Relaxed structures from a DFT study of interstitial B in SiO2 (P3221)

They can include metastable forms and reference structures, such as a clean host or a free molecule. Learned potentials proposed many of the starting structures, and made any amorphous part.

A periodic cell (BO96Si48, charge -2, net moment 1 μB), relaxed in HSE06:
145
Lattice="-12.2981 4.2602 0 -2.4596 -12.7805 0 7.3788 4.2602 10.8321" pbc="T T T"
Si -5.987 -10.503 0.045
Si -6.09 -2.004 0.019
Si -1.156 -2.001 0.037
Si -8.516 2.32 0.008
Si -8.579 -6.29 0.078
O -11.661 -6.11 0.301
O -7.071 -6.02 0.629
O -9.602 -1.762 0.647
O -11.979 2.415 0.627
O -7.051 2.551 0.636
O -4.546 -10.279 0.693
O -2.177 -6.017 0.667
O -4.657 -1.756 0.709
O -4.629 -6.78 1.143
O -7.131 -2.498 1.141
O -4.604 1.765 1.14
O -12.043 -2.555 1.154
O -2.177 -2.432 1.21
O -9.503 1.773 1.151
O -9.508 -6.702 1.288
B -1.75 -11.04 1.42
Si -11.14 -6.639 1.807
Si -6.086 -6.539 1.783
Si -1.184 -6.544 1.825
Si -8.582 -2.257 1.797
Si -10.948 2.046 1.815
Si -6.056 2.011 1.788
Si -3.564 -10.794 1.928
Si -3.638 -2.259 1.857
O -12.902 -7.064 2.244
O -6.611 -7.912 2.428
O -4.122 -3.682 2.442
O -9.082 -3.631 2.443
O -6.613 0.624 2.396
O -1.759 -7.875 2.502
O -11.427 0.65 2.484
O -1.913 0.672 2.5
O -10.969 -8.024 2.726
O -1.036 -5.382 2.937
O -11.049 -5.342 2.853
O -8.472 -1.13 2.946
O 1.407 -1.04 2.877
O -5.987 -5.439 2.965
O -5.947 3.063 2.996
O -3.733 -9.631 3.111
O -3.616 -1.206 3.075
Si -10.066 -4.306 3.538
Si -9.968 4.456 3.476
Si -7.505 -8.544 3.61
Si -5.064 -4.293 3.603
Si -0.099 -4.251 3.593
Si -7.52 0.005 3.582
Si -2.675 -8.555 3.654
Si -2.698 -0.02 3.687
O -10.927 -3.129 4.246
O -6.009 -3.144 4.212
O -1.05 -3.109 4.209
O -8.41 -7.43 4.315
O -3.537 -7.363 4.324
O -8.442 1.114 4.27
O -3.654 1.036 4.435
O 1.37 1.012 4.561
O -9.12 -4.943 4.691
O -6.548 -0.642 4.7
O -9.217 3.594 4.742
O -4.061 3.629 4.736
O -1.701 -9.173 4.782
O -4.152 -4.88 4.796
O 0.785 -4.894 4.778
O -1.673 -0.629 4.778
Si -8.565 -6.268 5.404
Si 1.288 -6.288 5.41
Si -6.07 -2.022 5.37
Si -1.122 -2.008 5.384
Si -8.591 2.305 5.363
Si -3.643 -6.254 5.468
Si -3.629 2.269 5.467
Si 1.293 2.268 5.509
O -4.625 -1.836 6.049
O -7.117 2.618 5.978
O -7.13 -5.967 6.085
O -9.578 -1.778 6.098
O 0.317 -1.795 6.052
O -2.171 2.491 6.109
O 2.739 2.619 6.15
O -2.212 -5.983 6.154
O 0.256 -6.779 6.548
O -7.11 -2.505 6.497
O -2.131 -2.544 6.516
O -4.684 -6.773 6.585
O 2.783 -2.53 6.583
O -4.661 1.911 6.648
O -7.104 6.047 6.581
O 0.306 1.889 6.737
Si -6.131 -6.499 7.235
Si -8.525 -2.264 7.219
Si -3.576 -2.326 7.177
Si 1.33 -2.262 7.214
Si -6.17 2.102 7.165
Si -1.162 -6.517 7.255
Si -1.182 2.039 7.297
Si 3.756 2.049 7.252
O -6.724 0.697 7.697
O -3.996 -3.759 7.784
O -1.689 -7.906 7.88
O -9.019 -3.652 7.869
O 0.785 -3.609 7.913
O -1.677 0.642 7.913
O 3.247 0.663 7.889
O -4.228 4.917 7.891
O -3.495 -1.182 8.306
O 1.387 -1.114 8.347
O -5.991 -5.387 8.383
O -1.016 -5.428 8.43
O 3.887 -5.418 8.381
O 3.873 3.133 8.443
O -6.14 3.17 8.379
O -1.172 3.173 8.452
Si -5.016 -4.233 8.954
Si -2.605 -0.058 9.037
Si -7.464 0.016 8.957
Si 2.321 0 9.025
Si -5.152 4.254 9.039
Si -0.166 4.279 9.05
Si 2.363 -8.504 9.057
Si -0.117 -4.258 9.086
O -5.887 -2.963 9.349
O 1.447 -7.353 9.696
O 3.878 -3.165 9.686
O -3.559 1.068 9.684
O 1.398 1.128 9.709
O -6.073 5.373 9.733
O -1.05 5.459 9.68
O -1.095 -3.178 9.756
O -6.341 -0.511 9.957
O -4.208 3.56 10.147
O 0.862 -4.869 10.212
O -4.16 -4.843 10.187
O -1.641 -0.666 10.161
O 3.252 -0.661 10.162
O 0.78 3.63 10.185
O 5.758 3.642 10.201
Si -5.856 -1.927 10.646
Si 3.768 -2.036 10.825
Si -3.666 2.199 10.821

A periodic cell (BO96Si48, charge -1), relaxed in HSE06:
145
Lattice="-12.2981 4.2602 0 -2.4596 -12.7805 0 7.3788 4.2602 10.8321" pbc="T T T"
Si -6.028 -10.519 0.012
Si -13.439 -6.276 0.011
Si -8.541 -6.284 0
Si -3.613 -6.29 0.007
Si -6.018 -2.053 0.006
Si -10.999 -1.895 0.172
O -9.374 -2.099 0.475
O -6.912 2.602 0.521
O -11.917 2.655 0.541
O -4.573 -10.259 0.646
O -11.982 -6.046 0.639
O -7.086 -6.021 0.646
O -4.524 -1.81 0.566
O -2.184 -6.05 0.692
O -4.638 -6.783 1.147
O -2.139 -10.998 1.195
O -9.53 -6.774 1.182
O -12.076 -2.638 1.203
O -6.928 -2.563 1.234
O -2.054 -2.453 1.169
O -10.929 -0.467 1.232
O -4.549 1.767 1.196
O -9.386 2.228 1.172
Si -8.448 -2.342 1.743
Si -10.907 2.181 1.743
Si -3.606 -10.799 1.821
Si -1.21 -6.649 1.848
Si -10.98 -6.483 1.817
Si -6.074 -6.495 1.804
Si -3.54 -2.263 1.765
Si -6.032 2.058 1.76
B -11.38 0.325 2.171
O -1.784 -8.059 2.398
O -4.052 -3.644 2.417
O -1.694 0.585 2.395
O -6.637 0.7 2.368
O -6.592 -7.859 2.476
O -11.5 -7.816 2.542
O -8.922 -3.659 2.542
O -8.464 -1.121 2.809
O -5.961 -5.358 2.941
O -10.911 -5.322 2.927
O -3.56 -1.138 2.924
O 1.29 -0.981 2.94
O -6 3.159 2.936
O -3.596 -9.761 3.057
O -1.266 -5.654 3.133
Si -7.572 0.019 3.493
Si -2.663 -8.583 3.639
Si -7.524 -8.504 3.617
Si -9.965 -4.227 3.618
Si -4.993 -4.244 3.585
Si -2.601 -0.024 3.583
Si -10.023 4.323 3.643
Si -0.285 -4.457 3.659
O -10.907 -3.082 4.242
O -5.9 -3.092 4.244
O -8.562 1.11 4.15
O -8.453 -7.376 4.291
O -3.585 -7.417 4.255
O -1.189 -3.23 4.255
O -3.507 1.115 4.272
O 1.346 1.174 4.335
O -4.068 -4.894 4.735
O -1.647 -0.679 4.699
O -6.64 -0.605 4.653
O -4.126 3.618 4.745
O -1.721 -9.128 4.833
O -9.114 -4.882 4.817
O -9.111 3.612 4.769
O 0.592 -4.951 4.951
Si -8.59 2.203 5.34
Si -3.6 -6.282 5.401
Si -8.544 -6.245 5.437
Si -1.196 -2.071 5.374
Si -6.069 -1.936 5.353
Si -3.613 2.249 5.418
Si 1.256 -6.31 5.472
Si 1.258 2.281 5.496
O -7.107 2.382 5.927
O -7.088 -5.935 6.047
O 0.262 -1.853 6.027
O -4.65 -1.578 6.025
O -2.153 -6.105 6.083
O -9.583 -1.747 6.08
O -2.179 2.512 6.092
O 2.728 2.514 6.108
O 2.735 -2.561 6.523
O -7.094 -2.451 6.493
O 0.305 -6.92 6.627
O -4.637 -6.728 6.552
O -2.226 -2.451 6.555
O -4.65 1.78 6.558
O -7.084 6.024 6.593
O 0.256 1.781 6.657
Si -1.146 -6.585 7.249
Si -6.091 -6.485 7.192
Si 1.29 -2.297 7.184
Si -8.528 -2.242 7.192
Si -3.675 -2.147 7.185
Si -6.126 2.017 7.155
Si 3.761 2.012 7.237
Si -1.213 2.025 7.293
O -4.297 -3.537 7.709
O -9.03 -3.628 7.843
O -4.209 4.917 7.756
O 0.803 -3.652 7.893
O 3.261 0.628 7.88
O -6.597 0.653 7.867
O -1.68 -7.924 7.95
O -1.773 0.68 7.952
O -6.171 3.242 8.197
O 1.391 -1.143 8.308
O -5.987 -5.407 8.387
O -1.044 -5.425 8.364
O 3.862 -5.399 8.36
O -3.586 -1.113 8.405
O 3.838 3.145 8.378
O -1.132 3.17 8.421
Si -5.104 4.227 8.913
Si 2.334 -8.508 9.006
Si -0.133 -4.285 9.039
Si -5.052 -4.223 8.95
Si -7.504 -0.005 9.022
Si 2.316 -0.029 9.007
Si -2.7 0.043 9.133
Si -0.164 4.246 9.106
O 1.417 -7.372 9.681
O -5.994 -3.169 9.717
O -1.077 -3.169 9.699
O 3.845 -3.153 9.686
O 1.378 1.099 9.666
O -5.937 5.369 9.701
O -4.143 3.402 9.84
O -1.059 5.401 9.777
O -3.918 -4.791 9.942
O -3.644 1.057 9.878
O 5.728 3.631 10.139
O 0.812 -4.893 10.196
O -6.578 -0.657 10.162
O -1.675 -0.673 10.166
O 3.239 -0.665 10.166
O 0.782 3.58 10.231
Si 6.308 2.285 10.8
Si -1.025 6.677 10.764

A periodic cell (BO96Si48, net moment 1 μB), relaxed in HSE06:
145
Lattice="-12.2981 4.2602 0 -2.4596 -12.7805 0 7.3788 4.2602 10.8321" pbc="T T T"
Si -8.56 -6.254 0.005
Si -11.008 -1.957 0.013
Si -6.059 -2.007 0.042
Si -8.557 2.236 0.016
Si -1.28 -2.061 0.113
O -4.644 -10.258 0.648
O -2.165 -6.071 0.604
O -12.027 -5.974 0.638
O -9.55 -1.69 0.647
O -12.119 2.699 0.588
O -7.111 -6.022 0.663
O -4.612 -1.825 0.712
O -7.143 2.408 0.754
O -2.188 -11.023 1.115
O -9.575 -6.78 1.142
O -4.636 -6.735 1.14
O -4.641 1.718 1.077
O -9.669 1.799 1.092
O -7.101 -2.486 1.173
O -11.998 -2.439 1.19
O -2.162 -2.703 1.305
Si -11.121 2.097 1.708
Si -3.626 -10.766 1.791
Si -11.03 -6.524 1.777
Si -6.088 -6.537 1.798
Si -1.175 -6.494 1.807
Si -8.557 -2.228 1.797
Si -6.049 1.919 1.829
Si -3.621 -2.321 1.888
O 0.488 -3.541 2.162
O -11.577 -7.904 2.395
O -6.57 -7.949 2.403
O -9.107 -3.618 2.388
O -1.647 -7.89 2.457
O -4.206 -3.662 2.542
O -6.483 0.525 2.521
O -1.696 0.651 2.459
O -3.524 -9.646 2.943
O -10.945 -5.418 2.946
O 1.313 -1.131 2.94
O -6.043 -5.456 2.996
O -1.181 -5.362 2.956
O -3.516 -1.153 2.995
O -8.463 -1.132 2.98
O -5.924 3.037 2.982
Si -0.265 -4.126 3.482
Si -7.466 -8.574 3.589
Si -2.59 -8.517 3.603
Si -9.97 -4.302 3.559
Si -2.611 0.018 3.624
Si -10.022 4.252 3.576
Si -5.136 -4.314 3.676
Si -7.481 -0.046 3.657
O -8.413 -7.447 4.227
O -3.529 -7.382 4.244
O -1.237 -3.046 4.217
O -10.873 -3.178 4.295
O -6.077 -3.186 4.335
O -3.569 1.135 4.279
O 1.369 1.135 4.253
O -8.368 1.154 4.251
O -8.976 -4.956 4.636
B 1.261 -4.232 4.673
O -9.054 3.633 4.704
O -1.679 -9.149 4.773
O -4.209 -4.929 4.838
O -1.66 -0.547 4.798
O -4.054 3.645 4.76
O -6.667 -0.717 4.877
Si -8.487 -6.304 5.354
Si -3.642 -6.306 5.436
O 1.94 -5.063 5.415
Si -1.162 -1.951 5.403
Si -8.505 2.287 5.391
Si -3.593 2.261 5.436
Si 1.311 2.254 5.411
Si -6.045 -2.067 5.495
Si 1.564 -6.634 5.675
O -7.06 -6.02 6.045
O -4.552 -1.777 6.019
O 0.316 -1.746 6.013
O 2.772 2.516 6.032
O -7.061 2.565 6.045
O -2.208 -6.02 6.102
O -2.136 2.475 6.081
O 0.236 -6.755 6.531
O -9.458 -2.864 6.473
O -7.061 6.006 6.495
O -4.636 -6.87 6.573
O -2.103 -2.434 6.619
O 2.799 -2.432 6.577
O -4.617 1.818 6.601
O 0.327 1.753 6.588
O -6.881 -2.601 6.771
Si -6.071 -6.531 7.217
Si -1.178 -6.499 7.237
Si -3.575 -2.228 7.227
Si 1.329 -2.192 7.189
Si -1.125 1.992 7.24
Si -6.085 2.052 7.222
Si 3.822 2.083 7.176
Si -8.294 -2.555 7.527
O -6.614 0.666 7.845
O -1.657 -7.871 7.917
O -4.064 -3.617 7.868
O 0.81 -3.551 7.881
O -1.656 0.627 7.902
O 3.305 0.769 7.941
O -4.202 4.917 7.886
O 3.996 3.322 8.187
O -5.918 -5.398 8.349
O 3.832 -5.39 8.266
O 1.403 -1.029 8.3
O -1.047 -5.351 8.356
O -3.564 -1.094 8.376
O -1.036 3.109 8.398
O -6.049 3.153 8.399
O -8.508 -3.75 8.581
Si -4.995 -4.263 9.013
Si -0.133 -4.202 9.014
Si -7.552 0.001 8.973
Si -2.62 0.026 9.047
Si 2.343 0.058 9.019
Si -0.119 4.25 9.062
Si -5.119 4.292 9.051
Si 2.374 -8.518 9.182
O 1.424 -7.276 9.576
O 3.791 -3.155 9.651
O -5.928 -3.136 9.675
O -1.096 -3.086 9.655
O 1.383 1.145 9.708
O -3.545 1.173 9.696
O -6.053 5.425 9.716
O -1.082 5.361 9.71
O -6.624 -0.654 10.117
O 3.26 -0.637 10.146
O -4.05 -4.891 10.159
O 0.773 -4.829 10.193
O -1.707 -0.608 10.215
O 0.835 3.642 10.215
O -4.162 3.667 10.183
O 5.244 3.48 10.509
Si 1.296 -6.225 10.798
Si -6.083 -2.003 10.804
Si 3.752 -2.021 10.8

A periodic cell (BO96Si48, charge +1), relaxed in HSE06:
145
Lattice="-12.2981 4.2602 0 -2.4596 -12.7805 0 7.3788 4.2602 10.8321" pbc="T T T"
Si -3.585 -6.266 0.005
Si -1.284 -2.071 0.019
Si -6.042 -2.003 0.021
Si -8.537 -6.199 0.057
O -12.11 2.748 0.415
O -9.58 -1.768 0.545
O -4.656 -10.298 0.634
O -7.071 -5.982 0.682
O -2.152 -5.998 0.702
O -12.013 -5.917 0.686
O -4.616 -1.841 0.736
O -7.117 2.507 0.705
O -9.641 1.784 0.94
O -2.168 -10.993 1.13
O -7.117 -2.485 1.129
O -4.661 1.7 1.138
O -9.541 -6.653 1.232
O -4.609 -6.743 1.152
O -11.993 -2.522 1.161
O -2.124 -2.677 1.263
Si -11.097 2.141 1.508
Si -8.595 -2.274 1.707
Si -3.619 -10.755 1.782
Si -6.053 -6.512 1.817
Si -1.121 -6.49 1.847
Si -11.009 -6.42 1.842
Si -6.076 2.029 1.823
Si -3.581 -2.326 1.876
O 0.465 -3.483 1.951
O -6.56 -7.907 2.436
O -11.532 -7.834 2.412
O -9.128 -3.599 2.43
O -1.656 0.647 2.446
O -1.649 -7.847 2.515
O -4.109 -3.678 2.559
O -6.677 0.722 2.573
O 1.356 -1.137 2.78
O -3.545 -9.616 2.919
O -8.54 -1.113 2.853
O -5.981 -5.436 3.013
O -0.914 -5.382 3.024
O -3.493 -1.151 2.978
O -5.949 3.129 2.976
O -10.943 -5.342 3.052
Si -0.183 -3.989 3.326
Si -10.028 4.243 3.486
Si -7.458 -8.526 3.617
Si -2.601 -8.522 3.624
Si -7.554 -0.104 3.589
Si -2.596 0.032 3.597
Si -9.913 -4.266 3.672
Si -5.057 -4.311 3.692
O -1.16 -2.998 4.119
O 1.332 1.044 4.228
O -3.557 1.159 4.226
O -8.42 -7.437 4.291
O -3.528 -7.408 4.316
O 1.135 -4.018 4.279
O -6.008 -3.166 4.309
O -8.78 0.884 4.35
O -10.66 -3.157 4.582
O -9.063 3.519 4.581
O -1.671 -9.214 4.744
O -8.858 -4.928 4.687
B -9.953 0.016 4.712
O -6.711 -0.708 4.785
O -1.671 -0.532 4.792
O -4.063 3.647 4.777
O -4.138 -4.925 4.862
Si -8.431 -6.291 5.415
Si -1.214 -1.96 5.361
Si 1.307 2.185 5.371
Si -8.615 2.258 5.418
Si -3.591 2.25 5.414
Si -3.571 -6.298 5.485
Si -6.155 -2.072 5.475
O -9.636 -0.958 5.538
O -7.112 2.343 5.911
Si 1.896 -6.623 5.981
O 2.792 2.397 5.953
O -6.983 -6.055 6.065
O -2.092 -6.05 6.072
O 0.222 -1.777 6.069
O -4.741 -1.704 6.136
O -2.148 2.461 6.086
O -2.251 -2.517 6.451
O -4.644 1.75 6.536
O 0.44 -6.439 6.638
O -7.194 -2.617 6.573
O 2.668 -2.454 6.558
O 0.331 1.693 6.55
O -7.025 6.071 6.564
O -4.545 -6.811 6.666
Si -1.056 -6.436 7.242
Si -3.65 -2.252 7.194
Si -6.107 1.963 7.153
Si -1.101 1.996 7.222
Si 3.795 2.036 7.159
Si -6.019 -6.548 7.261
Si 1.218 -2.194 7.257
Si -8.571 -2.529 7.42
O -4.161 -3.644 7.801
O -6.654 0.608 7.814
O -1.459 -7.868 7.874
O -1.633 0.649 7.917
O 3.32 0.68 7.888
O -4.154 4.874 7.881
O 0.765 -3.561 7.953
O -6.102 3.157 8.237
O 3.799 3.278 8.187
O 3.791 -5.44 8.34
O 1.38 -1.037 8.345
O -0.932 3.161 8.322
O -5.961 -5.426 8.416
O -1.121 -5.323 8.41
O -8.714 -3.825 8.368
O -3.469 -1.173 8.373
Si -5.032 -4.254 9.007
Si -7.563 -0.036 8.989
Si -2.592 -0.001 9.033
Si 2.366 0.041 9.024
Si -5.155 4.245 8.972
Si 0.008 4.284 8.987
Si 2.239 -8.561 9.131
Si -0.187 -4.207 9.091
O 1.338 -7.309 9.6
O -3.605 1.098 9.631
O -0.941 5.431 9.596
O -5.927 -3.112 9.692
O -1.116 -3.068 9.738
O 3.856 -3.135 9.68
O 1.428 1.166 9.678
O -6.083 5.377 9.651
O -4.022 -4.836 10.118
O -6.593 -0.636 10.123
O -4.259 3.566 10.123
O 0.728 -4.857 10.248
O -1.67 -0.564 10.231
O 3.285 -0.636 10.158
O 0.878 3.658 10.201
O 5.209 3.449 10.424
Si -1.116 6.539 10.744
Si 1.265 -6.258 10.828
Si -6.055 -1.976 10.825
Si -3.678 2.224 10.777

A periodic cell (BO96Si48, charge +3), relaxed in HSE06:
145
Lattice="-12.2981 4.2602 0 -2.4596 -12.7805 0 7.3788 4.2602 10.8321" pbc="T T T"
Si -6.148 -10.538 0.013
Si -8.531 -6.322 0.018
Si -3.554 -6.245 0.008
Si -11.141 -2.059 0.037
Si -1.12 -1.964 0.027
Si -8.542 2.217 0.035
Si -13.281 -6.352 0.058
O -9.6 -2.116 0.402
O -7.058 -5.977 0.541
O -4.675 -10.234 0.6
O -11.862 -6.121 0.705
O -4.622 -1.777 0.656
O -7.109 2.511 0.695
O -11.976 2.56 0.69
O -2.167 -5.958 0.751
O -2.195 -10.651 1.05
O -4.639 -6.858 1.008
O -7.109 -2.55 1.073
O -2.133 -2.505 1.149
O -12.069 -2.51 1.23
O -9.574 1.709 1.17
O -4.647 1.761 1.209
O -9.437 -6.734 1.274
Si -6.068 -6.548 1.695
Si -8.573 -2.346 1.679
Si -3.664 -10.679 1.759
Si -3.584 -2.251 1.791
Si -6.103 1.999 1.848
Si -10.884 -6.557 1.946
Si -1.214 -6.488 1.938
Si -11.001 2.014 1.858
O -6.667 -7.904 2.312
O -9.056 -3.667 2.445
O -4.059 -3.646 2.437
O -1.578 0.652 2.35
O -1.707 -7.907 2.489
O 0.67 -3.576 2.518
O -6.637 0.615 2.468
O -11.404 -7.934 2.564
O -8.621 -1.09 2.686
O -5.904 -5.465 2.867
O -3.487 -1.101 2.923
O -3.62 -9.629 2.971
O -10.916 -5.386 3.04
O 1.448 -1.142 3.02
O -6.017 3.106 3.022
O -1.108 -5.393 3.092
Si -7.533 -8.48 3.544
Si -5.021 -4.306 3.54
Si -7.68 -0.05 3.488
Si -2.536 0.05 3.512
Si -2.647 -8.538 3.649
Si -9.97 -4.229 3.656
Si -0.203 -4.212 3.72
Si -9.899 4.214 3.708
O -6.024 -3.187 4.119
O -3.451 1.224 4.141
O -8.454 -7.339 4.208
O -8.61 1.058 4.197
O -3.564 -7.376 4.265
O -10.876 -3.055 4.276
O 1.459 1.097 4.329
O -1.183 -3.133 4.426
O -6.845 -0.77 4.672
O -1.624 -0.547 4.704
O -4.066 3.736 4.684
O -1.723 -9.202 4.784
O -4.139 -4.866 4.77
O -9.023 -4.839 4.806
O 0.783 -4.827 4.835
O -8.973 3.553 4.862
Si -6.22 -2.109 5.272
Si -3.496 2.361 5.269
Si -8.516 -6.249 5.398
Si -3.596 -6.244 5.408
Si -8.615 2.091 5.425
Si 1.296 -6.219 5.455
Si -1.204 -1.897 5.456
Si 1.327 2.24 5.455
O -7.05 -6.044 6.028
O -2.132 -6.004 6.022
O -4.805 -1.729 5.996
O -2.071 2.569 5.978
O -9.556 -1.693 6.131
O 0.231 -1.704 6.134
O -7.15 2.061 6.15
O 2.764 2.55 6.1
O -7.138 -2.692 6.46
O -4.501 1.861 6.465
O -7.06 6.012 6.548
O 0.302 -6.753 6.603
O -4.57 -6.724 6.598
O 2.664 -2.621 6.577
O 0.316 1.717 6.618
O -2.284 -2.141 6.684
Si -3.804 -2.203 7.126
Si -5.917 2.099 7.121
Si -6.041 -6.504 7.187
Si -1.173 -6.534 7.207
Si -8.517 -2.305 7.178
Si 1.239 -2.287 7.248
Si 3.792 2.001 7.216
Si -1.134 2.074 7.184
O -1.71 -7.918 7.823
O 3.266 0.599 7.813
O 0.672 -3.645 7.883
O -4.164 -3.506 7.943
O -1.823 0.728 7.858
O -4.062 4.896 7.868
O 3.227 -7.821 7.967
O -5.984 0.641 8.125
O -6.015 3.23 8.233
O -6.005 -5.366 8.334
O -8.133 -1.107 8.258
O -1.172 -5.432 8.386
O 1.402 -1.178 8.401
O -3.939 -0.884 8.351
O -1.107 3.126 8.386
O 3.892 3.083 8.405
Si -5.06 -4.305 9.047
Si -0.238 -4.304 9.035
Si -7.332 -0.003 8.996
B -4.96 0.003 9.007
Si -2.597 -0.001 8.997
Si 2.354 -0.021 8.983
Si -5.056 4.317 8.976
Si -0.137 4.256 9.022
Si 2.29 -8.524 9.081
O 1.307 -7.427 9.719
O -1.184 -3.175 9.703
O 4.152 -3.155 9.715
O -3.932 0.881 9.658
O 1.429 1.104 9.655
O -5.93 5.432 9.694
O -1.075 5.363 9.709
O -6.003 -3.187 9.751
O -5.991 -0.627 9.897
O -1.812 -0.731 10.126
O 3.338 -0.67 10.094
O -4.191 3.493 10.078
O 0.812 3.608 10.148
O -4.125 -4.925 10.182
O 0.714 -4.91 10.178
O 5.728 3.669 10.218
Si 1.329 2.234 10.799

A periodic cell (BO96Si48, charge +2, net moment 1 μB), relaxed in HSE06:
145
Lattice="-12.2981 4.2602 0 -2.4596 -12.7805 0 7.3788 4.2602 10.8321" pbc="T T T"
Si -6.139 -10.585 0.023
Si -13.272 -6.315 0.04
Si -8.518 -6.3 0.006
Si -11.154 -2.09 0.009
Si -1.118 -1.979 0.017
Si -8.555 2.217 0.03
O -9.612 -2.106 0.408
O -7.054 -5.906 0.527
O -4.671 -10.34 0.649
O -11.838 -6.122 0.678
O -4.638 -1.771 0.66
O -11.982 2.546 0.696
O -7.127 2.518 0.7
O -2.177 -5.922 0.765
O -4.639 -6.83 0.967
O -2.134 -10.706 1.11
O -7.121 -2.552 1.068
O -2.147 -2.498 1.137
O -12.074 -2.488 1.236
O -9.581 1.691 1.163
O -4.674 1.742 1.192
O -9.42 -6.721 1.266
Si -6.061 -6.513 1.659
Si -8.588 -2.343 1.673
Si -3.612 -10.726 1.792
Si -3.59 -2.235 1.791
Si -6.117 2.004 1.849
Si -10.877 -6.562 1.921
Si -1.218 -6.472 1.933
Si -11.002 2.005 1.859
O -6.693 -7.875 2.227
O -9.064 -3.669 2.44
O -1.505 0.616 2.417
O -11.396 -7.939 2.545
O -1.714 -7.891 2.49
O -4.068 -3.617 2.459
O 0.666 -3.578 2.529
O -6.652 0.624 2.471
O -8.619 -1.096 2.691
O -5.884 -5.467 2.863
O -3.482 -1.077 2.912
O -3.608 -9.628 2.963
O -10.917 -5.403 3.028
O 1.462 -1.148 3.014
O -5.992 3.118 3.01
O -1.122 -5.386 3.102
Si -7.499 -8.458 3.497
Si -7.679 -0.058 3.5
Si -2.527 0.05 3.544
Si -5.02 -4.304 3.555
Si -9.98 -4.24 3.641
Si -2.638 -8.541 3.65
Si -0.208 -4.213 3.729
Si -9.877 4.203 3.7
O -3.43 1.251 4.127
O -8.417 -7.327 4.183
O -6.04 -3.216 4.158
O -8.611 1.041 4.211
O -3.548 -7.389 4.296
O -10.914 -3.081 4.25
O 1.475 1.075 4.336
O -1.174 -3.131 4.445
O -3.954 3.796 4.572
O -6.816 -0.784 4.655
O -1.711 -9.221 4.773
O -4.121 -4.877 4.765
O -9.031 -4.842 4.794
O 0.774 -4.844 4.835
O -1.667 -0.565 4.762
O -8.938 3.546 4.837
Si -3.476 2.418 5.236
Si -6.203 -2.109 5.296
Si -8.509 -6.25 5.381
Si -3.592 -6.246 5.426
Si 1.291 -6.244 5.433
Si -8.575 2.09 5.435
Si -1.216 -1.913 5.5
Si 1.321 2.22 5.457
O -7.056 -6.033 6.035
O -4.765 -1.757 5.978
O -2.042 2.586 5.953
O -2.133 -5.998 6.053
O -9.545 -1.742 6.062
O -7.119 2.066 6.128
O 2.754 2.549 6.104
O 0.219 -1.698 6.172
O -4.503 2.017 6.404
O -7.121 -2.659 6.497
O -7.067 5.995 6.511
O 0.307 -6.77 6.595
O -4.579 -6.709 6.611
O 2.661 -2.59 6.559
O 0.304 1.696 6.616
O -2.278 -2.194 6.724
Si -6.056 -6.504 7.2
Si -1.158 -6.538 7.219
Si -8.519 -2.258 7.177
Si -3.808 -2.204 7.162
Si -5.908 2.032 7.155
Si 3.798 1.993 7.199
Si -1.153 2.058 7.181
Si 1.259 -2.275 7.26
O -1.701 -7.922 7.832
O 3.262 0.602 7.805
O 0.711 -3.645 7.898
O -4.188 -3.539 7.931
O -1.873 0.735 7.857
O -4.071 4.893 7.866
O 3.232 -7.788 7.969
O -5.847 0.644 8.026
O -8.226 -1.001 8.175
O -6.041 3.23 8.22
O -6.033 -5.375 8.355
O -1.121 -5.446 8.406
O 1.422 -1.178 8.426
O -3.943 -0.941 8.369
O -1.1 3.12 8.38
O 3.925 3.077 8.382
B -5.097 0.024 8.955
Si -2.658 -0.016 8.992
Si 2.354 0.005 8.99
Si -5.074 4.285 8.959
Si -0.145 4.254 9.02
Si 2.314 -8.529 9.065
Si -5.085 -4.302 9.052
Si -0.184 -4.316 9.051
Si 4.46 -4.596 9.561
O 4.16 -3.028 9.629
O 1.416 1.142 9.628
O 1.305 -7.466 9.725
O -1.128 -3.203 9.739
O -3.941 0.86 9.689
O -5.929 5.416 9.691
O -1.079 5.372 9.696
O -6.016 -3.185 9.76
O -6.04 -0.62 9.903
O -1.803 -0.742 10.086
O 3.33 -0.577 10.139
O -4.193 3.48 10.064
O -4.144 -4.927 10.185
O 0.795 -4.938 10.169
O 0.795 3.626 10.165
O 5.748 3.66 10.203
Si 3.835 -1.934 10.807
Si 1.314 2.243 10.799
